Computed values

1. Mg₂Pd₂Tl (space group No. 127): a learned potential, on a structure that the potential relaxed and DFT didn't V_MLIP (MLIP-relaxed geometry, not DFT-relaxed) 17.60 Å³/atom, formation energy from a machine-learning potential on its own relaxed structure without DFT relaxation -0.534 eV/atom, machine-learned force field energy above the hull of competing phases (MLFF-optimised geometry, not optimised by DFT) 76 meV atom⁻¹
2. AlFe₃SbTa₂ (space group No. 62): r²SCAN cell volume per atom 14.6 Å³/atom
3. O₂Si (space group No. 19): HSE computed band gap 7.50 eV; vs experiment: O2Si (amorphous, fused silica): band gap = 8.9 eV
4. (012)-oriented Cr₃Ga₅O₁₂ surface (space group No. 11): r2SCAN+U IP 5.42 eV